Computed values

CuAg [P6̄m2], lattice parameters set to PdAg values | r2SCAN meta-GGA | N(E) within ~0.2 eV of EF 0.306 states/eV per atom | average Fermi velocity 11.88 10⁵ m/s | ħω_p (directional average) 8.673 eV | intraband plasma frequency ωp (E ∥ ab) 8.801 eV | Drude plasma frequency for light polarized along c 8.411 eV | orientation-averaged ρλ product 8.128 10⁻¹⁶ Ω m²
Zr3TiP2Te4 [Pm], on the lattice of Zr3TiP2Se4 | rVV10 | N(E) within ~0.2 eV of EF 0.454 states/eV per atom